K2LiBaBr5 in Cmc21
functional: HSE06 hybrid DFT
calculated band gap: 5.46 eV

monoclinic Ca<sub>4</sub>O<sub>3</sub>F<sub>2</sub> in C2/m, No. 12
functional: HSE06 hybrid DFT
calculated band gap: 5.64 eV